Relaxed structures from a DFT study of a Si vacancy near the interface of Si3N4 on Si(111)

They can include metastable forms and reference structures, such as a clean host or a free molecule. Learned potentials proposed many of the starting structures, and made any amorphous part.

A periodic cell (H50N166Si343, charge +1, net moment 1 μB), relaxed in HSE06:
559
Lattice="11.5491 13.3358 0 -11.5491 13.3358 0 -0.9832 0.6514 26.3475" pbc="T T T"
Si -4.124 6.498 0.448
Si 1.602 3.382 0.491
Si -0.411 6.68 0.463
Si 1.601 16.717 0.501
Si -4.126 19.825 0.461
Si -0.425 20.008 0.488
Si 3.604 6.914 0.57
Si 3.599 20.251 0.567
Si -5.867 10.202 0.712
Si 1.775 10.178 0.655
Si 5.683 10.197 0.712
Si -0.332 13.644 0.731
Si 11.216 13.643 0.718
Si -6.276 16.928 0.703
Si 5.274 16.929 0.702
Si 1.773 23.509 0.652
Si -8.067 13.516 0.763
Si 3.484 13.518 0.772
Si -2.236 10.232 0.928
Si -2.238 23.56 0.927
Si -2.212 3.383 0.99
Si -2.214 16.712 1.006
Si 7.48 13.514 1.143
Si 1.634 5.68 1.183
Si -4.072 13.519 1.156
Si 1.629 19.013 1.193
Si -0.239 8.995 1.253
Si -0.243 22.324 1.257
Si -4.08 8.846 1.388
Si 7.468 8.838 1.393
Si -7.872 9.093 1.447
Si 3.678 9.094 1.451
Si -9.984 12.389 1.482
Si 1.568 12.392 1.493
Si 5.46 12.396 1.546
Si -6.112 19.084 1.539
Si 5.436 19.092 1.522
Si -2.231 5.662 1.585
Si -6.092 12.401 1.552
Si -8.071 15.713 1.563
Si 3.481 15.716 1.57
Si -4.296 15.813 1.624
Si 7.255 15.807 1.599
Si -2.249 18.981 1.629
Si -0.234 2.405 1.708
Si -0.233 15.74 1.724
Si -2.125 12.419 1.801
Si 9.425 12.415 1.79
Si 1.645 5.684 3.664
Si -0.239 9.011 3.712
Si 1.639 19.012 3.674
Si -0.247 22.327 3.713
Si -4.117 8.979 3.79
Si 3.623 9.046 3.812
Si 7.432 8.966 3.794
Si 3.62 22.373 3.804
Si -2.224 5.714 3.92
Si -9.941 12.379 3.853
Si -6.085 12.403 3.895
Si 1.617 12.391 3.864
Si 5.472 12.403 3.886
Si -8.016 15.712 3.909
Si 3.541 15.719 3.914
Si 7.371 15.75 3.937
Si -6.062 19.062 3.909
Si 5.489 19.078 3.884
Si -0.266 2.375 4.016
Si -4.188 15.747 3.968
Si -0.265 15.708 4.034
Si -2.265 19.009 3.993
Si -2.138 12.386 4.084
Si 9.41 12.38 4.072
Si 1.679 7.899 4.529
Si 1.676 21.227 4.531
Si -0.262 4.627 4.634
Si 3.538 4.605 4.629
Si -2.165 7.95 4.616
Si -4.142 11.246 4.602
Si 7.409 11.236 4.594
Si -7.997 11.254 4.594
Si 3.56 11.265 4.609
Si 3.544 17.949 4.635
Si -2.173 21.261 4.626
Si -6.039 7.948 4.673
Si 5.507 7.942 4.676
Si -0.228 11.204 4.686
Si -9.903 14.578 4.73
Si -6.091 14.622 4.722
Si 1.656 14.587 4.747
Si 5.472 14.618 4.706
Si 9.313 14.631 4.738
Si -0.268 17.953 4.669
Si 7.396 17.957 4.706
Si -0.238 24.525 4.677
Si -2.237 14.633 4.761
Si -4.217 17.913 4.842
Si 1.669 7.903 6.923
Si -7.988 11.227 6.932
Si 1.67 21.22 6.923
Si -0.321 4.612 6.993
Si 3.511 4.571 7.019
Si -6.051 7.945 7.024
Si -2.193 7.944 6.98
Si 5.491 7.947 7.029
Si -4.16 11.278 6.978
Si -0.251 11.266 7.027
Si 3.573 11.271 6.953
Si 7.395 11.267 6.969
Si -0.312 17.926 7.035
Si 3.553 17.928 7.022
Si 7.406 17.948 7.048
Si -2.2 21.241 6.988
Si -0.262 24.58 7.016
Si -9.902 14.59 7.072
Si -6.096 14.593 7.081
Si -2.237 14.607 7.11
Si 1.659 14.602 7.092
Si 5.494 14.617 7.056
Si 9.315 14.61 7.084
Si -4.285 17.852 7.254
Si -0.259 6.825 7.748
Si 1.677 10.135 7.715
Si -2.215 10.177 7.714
Si 1.663 23.45 7.704
Si -2.226 23.482 7.712
Si 1.572 3.507 7.81
Si -4.128 6.836 7.788
Si 3.583 6.791 7.779
Si -6.068 10.174 7.793
Si 5.481 10.179 7.793
Si -7.982 13.412 7.766
Si -0.278 13.507 7.848
Si 3.595 13.466 7.799
Si -4.155 20.14 7.791
Si -0.256 20.144 7.763
Si 3.588 20.137 7.801
Si -0.289 26.829 7.823
Si -2.229 3.492 7.851
Si -4.172 13.491 7.879
Si 7.39 13.479 7.861
Si -2.252 16.813 7.899
Si 1.618 16.838 7.858
Si 5.502 16.842 7.86
Si -6.305 16.712 8.121
Si -2.208 10.184 10.035
Si 1.681 10.167 10.038
Si -2.188 23.508 10.034
Si 1.707 23.532 10.022
Si -4.137 6.83 10.136
Si -0.244 6.82 10.094
Si 3.595 6.763 10.147
Si -7.893 13.516 10.086
Si 3.627 13.461 10.132
Si -4.083 20.169 10.125
Si -0.214 20.165 10.108
Si -2.187 3.48 10.224
Si 1.687 3.518 10.169
Si -6.057 10.192 10.155
Si 5.493 10.19 10.155
Si -11.805 13.548 10.19
Si -0.258 13.549 10.218
Si 5.575 16.846 10.245
Si 1.651 16.855 10.234
Si 3.627 20.122 10.169
Si -4.164 13.496 10.273
Si 7.4 13.482 10.254
Si -2.191 16.817 10.263
Si -7.721 15.846 10.499
Si -0.26 9.077 10.716
Si -0.232 22.428 10.714
Si -7.988 9.028 10.834
Si 3.571 9.024 10.849
Si -4.107 9.067 10.837
Si -9.836 12.427 10.842
Si 3.62 15.692 10.839
Si -2.194 5.737 10.866
Si -2.176 12.374 10.896
Si 1.696 12.386 10.882
Si 9.373 12.367 10.881
Si -2.158 19.077 10.894
Si -4.11 22.419 10.86
Si 1.663 5.74 11.003
Si 1.692 19.091 11.018
Si -0.247 2.439 11.093
Si -6.088 12.372 11.101
Si 5.474 12.365 11.115
Si -0.262 15.769 11.148
Si 5.551 19.06 11.108
Si 7.465 15.682 11.161
Si -5.977 19.365 11.227
Si -3.963 15.631 11.287
Si -7.782 15.779 12.916
Si -0.279 9.086 13.003
Si -0.259 22.437 13
Si 3.623 15.697 13.136
Si 3.484 22.393 13.148
Si -2.186 5.805 13.186
Si -4.147 9.086 13.155
Si 3.472 9.058 13.158
Si -2.165 12.352 13.217
Si 9.398 12.363 13.2
Si -9.852 12.465 13.168
Si 1.671 12.457 13.217
Si -2.168 19.156 13.207
Si -4.124 22.447 13.172
Si 1.78 5.816 13.386
Si 1.788 19.152 13.406
Si -0.252 2.581 13.521
Si -6.142 12.335 13.531
Si 5.407 12.328 13.551
Si 7.496 15.648 13.637
Si -0.275 15.913 13.576
Si -5.916 19.092 13.594
Si 5.605 19.078 13.553
Si -4.011 15.635 13.682
Si -2.18 8.046 13.875
Si -0.195 11.257 13.897
Si -9.781 14.749 13.861
Si -2.158 21.4 13.88
Si -0.179 24.615 13.878
Si -6.108 8.1 14.001
Si 5.453 8.157 14.006
Si -4.099 11.255 14.009
Si 7.467 11.28 14.02
Si 1.691 14.707 14.037
Si -7.885 17.836 14.04
Si 1.527 8.07 14.075
Si 3.659 17.824 14.094
Si 1.541 21.412 14.078
Si -0.243 5.04 14.201
Si -8.147 11.136 14.166
Si 3.393 11.136 14.181
Si -0.231 18.379 14.224
Si -3.903 4.659 14.337
Si -1.971 14.395 14.326
Si 9.571 14.413 14.295
Si -6.177 14.577 14.292
Si 5.341 14.561 14.343
Si -3.864 17.993 14.355
H -3.935 11.063 15.481
H 7.647 11.071 15.487
N -1.868 8.216 15.592
N -6.161 8.71 15.62
N 5.402 8.727 15.63
N 0.155 11.22 15.631
N -9.491 14.8 15.577
N -7.979 17.229 15.639
N -1.856 21.567 15.595
N 0.161 24.574 15.611
N 1.983 14.779 15.741
N 3.544 17.218 15.693
N -0.538 5.871 15.812
N 1.04 8.431 15.792
N -8.54 10.469 15.806
N 3.007 10.457 15.814
H -4.408 15.476 15.804
H 7.113 15.477 15.8
N -0.53 19.215 15.83
N 1.045 21.781 15.792
N -1.677 13.576 15.876
N 9.86 13.589 15.853
N -3.448 4.803 16.028
H -2.184 9.103 15.97
N -6.715 14.595 16.02
N -3.427 18.145 16.044
H -2.164 22.457 15.972
N 4.805 14.578 16.067
H -5.406 8.372 16.211
H 6.175 8.414 16.21
H -9.882 14.058 16.159
Si -8.152 15.592 16.248
Si -0.421 7.615 16.313
Si 1.334 10.106 16.325
Si 3.364 15.581 16.312
Si -0.41 20.963 16.318
Si 1.336 23.458 16.313
H 1.55 14.12 16.391
Si -1.827 5.012 16.637
Si -7.241 9.584 16.628
Si 4.309 9.588 16.639
H -0.285 3.199 16.684
Si -0.569 12.388 16.678
H -0.272 16.526 16.706
Si -1.807 18.349 16.661
Si -0.564 25.745 16.657
N -4.352 15.581 16.814
N 7.179 15.581 16.809
N -1.262 3.395 16.852
N -1.25 16.729 16.871
Si -2.767 13.36 17.21
Si 8.779 13.369 17.198
Si -7.504 17.734 17.248
N -4.49 13.012 17.265
N 7.057 13.014 17.274
Si -4.421 17.275 17.263
Si 7.117 17.276 17.26
Si 4.039 17.731 17.285
Si -5.579 14.491 17.359
Si 5.962 14.491 17.382
H 3.245 7.634 17.51
H -3.356 7.898 17.534
N -5.899 17.948 17.473
N 5.645 17.948 17.501
H 3.236 20.975 17.51
H -3.343 21.218 17.536
H 2.014 5.441 17.65
H -8.016 12.419 17.58
H 3.528 12.429 17.59
N -6.32 10.576 17.681
N 5.231 10.578 17.689
N -1.868 11.907 17.679
N -10.854 13.067 17.69
N 0.665 13.052 17.739
H 2.009 18.768 17.674
N -1.858 25.254 17.666
N 3.673 8.511 17.792
N -8.267 16.205 17.838
N 3.666 21.852 17.79
N 3.275 16.211 17.891
N 2.953 5.525 18.018
N -0.7 8.161 18.041
N 1.001 10.399 18.023
Si -4.925 11.508 18.041
Si 6.626 11.511 18.048
N 2.947 18.866 18.042
N -0.694 21.502 18.043
N 0.992 23.754 18.011
N -1.971 5.822 18.149
H -11.135 13.944 18.116
H 0.314 13.878 18.215
N -1.954 19.155 18.174
Si -1.898 2.72 18.286
Si -1.896 16.051 18.299
Si -2.269 7.446 18.394
N -2.152 14.376 18.445
N 9.394 14.383 18.433
Si -2.256 20.78 18.404
N -3.69 10.363 18.533
N 7.865 10.366 18.53
N -8.316 12.157 18.511
N 3.23 12.152 18.519
N -3.366 3.621 18.639
N -3.364 16.956 18.648
Si -9.983 11.947 18.7
Si 1.566 11.931 18.718
H -1.503 5.375 18.928
Si 0.095 9.338 19.042
N -6.41 14.767 18.989
N 5.141 14.769 19.017
H -1.497 18.706 18.958
Si 0.098 22.687 19.035
Si -2.299 11.213 19.149
Si -2.292 24.558 19.138
H 0.149 3.53 19.163
Si -7.084 11.159 19.184
Si 4.465 11.158 19.191
H 0.154 16.851 19.178
Si -7.108 8.387 19.301
Si 4.449 8.384 19.302
N -0.593 2.9 19.431
N -5.417 8.115 19.373
Si -7.778 15.895 19.416
N -0.594 16.229 19.448
N -5.408 21.454 19.373
N -5.649 12.069 19.483
N 5.899 12.068 19.491
H -4.213 14.413 19.536
H 7.338 14.419 19.543
Si 3.773 15.896 19.456
Si 3.089 5.576 19.732
Si -4.2 9.254 19.678
Si -4.191 22.593 19.677
Si 3.083 18.916 19.753
Si 8.697 14.007 19.942
H -9.891 15.039 19.912
H 1.657 15.056 19.926
N -3.07 7.781 19.992
N -1.197 10.152 20.01
Si -2.857 14.004 19.951
N -3.062 21.119 19.996
N -1.195 23.494 20.005
N 3.715 7.124 20.14
N 3.708 20.468 20.149
Si -3.753 4.177 20.175
Si -5.96 13.589 20.158
Si 5.588 13.585 20.173
N -7.472 17.495 20.245
Si -3.751 17.515 20.183
N -4.934 5.416 20.295
N -7.416 9.817 20.267
N 4.134 9.812 20.269
N -2.95 12.328 20.321
N 8.603 12.332 20.313
N 4.072 17.5 20.273
N -4.935 18.753 20.289
N 1.194 22.344 20.346
N 1.191 8.996 20.354
N -10.04 11.971 20.434
N 1.513 11.959 20.449
N 1.54 6.101 20.531
Si -4.715 7.016 20.473
N -9.096 15.331 20.472
N 2.453 15.321 20.498
N 1.532 19.444 20.546
Si -4.71 20.353 20.474
Si 2.212 7.684 20.83
H -2.466 7.886 20.812
Si 2.205 21.028 20.833
H -2.462 21.224 20.819
N -2.26 4.524 20.933
N -2.261 17.861 20.945
Si -1.171 3.158 21.004
Si -1.175 16.493 21.018
N -4.342 9.933 21.215
N 7.212 9.935 21.214
N -2.38 15.155 21.161
N 9.176 15.155 21.154
N -4.773 16.578 21.232
N 6.778 16.573 21.228
Si 5.514 17.749 21.225
Si -6.04 17.75 21.216
N -7.172 12.959 21.251
N 4.377 12.952 21.266
Si 1.366 10.479 21.376
Si 1.364 23.828 21.366
Si -8.777 12.517 21.605
Si 2.774 12.507 21.622
N -4.978 13.997 21.559
N 6.576 13.989 21.568
Si -3.804 11.543 21.713
Si 7.747 11.549 21.71
N 0.338 3.913 21.784
Si -1.333 10.095 21.787
N 0.332 17.252 21.798
Si -1.332 23.434 21.784
Si 0.67 5.572 21.898
Si 0.666 18.911 21.914
Si 3.772 9.645 22.035
Si -7.783 9.653 22.032
Si -3.939 15.3 21.975
Si 7.616 15.298 21.97
N -5.018 7.356 22.145
N -5.009 20.69 22.146
Si -9.467 15.311 22.192
Si 2.082 15.297 22.211
N -8.806 10.945 22.328
N 2.745 10.931 22.34
N 2.73 8.257 22.378
N 2.719 21.606 22.381
Si -2.113 5.039 22.522
N -0.832 6.205 22.523
Si -4.947 8.978 22.544
N 0.152 10.429 22.521
Si -2.116 18.372 22.536
N -0.838 19.54 22.543
Si -4.938 22.313 22.544
N 0.154 23.767 22.517
N -2.424 11.161 22.602
Si -6.057 13.142 22.56
Si 5.495 13.137 22.571
N -2.422 24.502 22.598
N -9.117 13.691 22.747
N -1.936 8.694 22.759
N 2.432 13.678 22.767
N -1.935 22.032 22.763
N -6.358 18.322 22.866
N 5.196 18.319 22.872
N -5.015 11.895 22.998
N 6.538 11.891 23.003
H 2.607 5.484 23.107
N -6.47 9.557 23.061
N 5.086 9.551 23.062
H 2.607 18.828 23.113
N -10.939 15.263 23.183
N 0.608 15.258 23.194
N -8.213 16.037 23.244
N -3.485 5.514 23.319
N 1.687 5.883 23.28
N 3.338 16.028 23.254
N -3.489 18.843 23.331
N 1.687 19.224 23.29
N -1.595 3.614 23.399
Si -5.085 6.111 23.387
N -1.599 16.943 23.409
Si -5.087 19.446 23.39
Si 0.103 3.527 23.487
Si 0.099 16.859 23.497
Si -1.064 7.472 23.653
N -3.741 15.24 23.673
N 7.815 15.241 23.668
Si -1.071 20.81 23.669
Si 1.972 7.54 23.776
Si -2.644 9.917 23.789
Si 1.967 20.883 23.778
Si -2.642 23.26 23.788
N -6.586 13.91 24.003
N 4.968 13.907 24.012
Si -8.251 14.419 24.015
Si 3.303 14.413 24.029
Si -7.152 17.192 24.002
Si 4.401 17.186 24.004
N 0.425 8.204 24.138
N -4.264 9.537 24.076
Si -5.602 10.661 24.066
Si 5.95 10.655 24.067
N 0.42 21.543 24.145
N -4.258 22.871 24.077
Si 0.186 9.939 24.179
Si 0.186 23.278 24.176
Si -2.42 2.67 24.583
Si -5.196 14.863 24.563
Si 6.362 14.863 24.56
Si -2.426 16.002 24.594
N -1.382 10.159 24.912
Si -10.956 15.049 24.89
Si 0.591 15.046 24.901
N -5.952 16.32 24.884
N 5.607 16.32 24.881
N -1.38 23.504 24.911
Si -3.191 5.701 25.001
H 3.896 7.973 24.975
H -9.528 11.187 24.97
H 2.018 11.189 24.969
Si -3.199 19.032 25.013
H 3.893 21.311 24.976
N -1.864 6.87 25.131
N 0.632 3.488 25.16
N -4.813 6.449 25.15
N 2.959 7.64 25.177
H 4.952 12.247 25.221
H -6.606 12.254 25.217
N 0.629 16.821 25.17
H -5.268 16.991 25.227
H 6.292 16.995 25.214
N -4.82 19.78 25.16
N -1.876 20.205 25.151
N 2.955 20.982 25.176
N -1.193 1.471 25.345
N 1.126 10.823 25.272
H -1.42 11.089 25.309
H -8.171 18.907 25.323
H 3.369 18.897 25.321
N 1.127 24.161 25.269
H -1.417 24.434 25.308
N 5.069 11.247 25.381
N -6.482 11.254 25.381
N -9.385 14.327 25.374
N 2.164 14.326 25.384
N -1.197 14.805 25.357
N -7.67 18.03 25.393
N 3.878 18.025 25.392
N -3.006 4.035 25.592
H -3.892 13.33 25.617
H 7.657 13.315 25.604
N -3.012 17.367 25.606
H -3.408 11.272 25.839
H 8.133 11.257 25.838
N -4.488 14.106 25.873
N 7.071 14.096 25.863
